| Crystal | Space group | Case | Theory | Result |
|---|---|---|---|---|
| ordered Sc$_{0.8}$Al$_{0.2}$N | C2/m, No. 12 | biaxially strained by +3% in the (010) plane | PBE | longest center-to-vertex distance in the Al coordination polyhedron 2.263 Å; strain perpendicular to the (010) plane -1.208 % |
| Ge$_3$Sn$_2$C$_3$ | P3m1, No. 156 | uniaxial [0001] strain of +3.6% | rev-vdW-DF2 | volume 17.0 Å3/atom |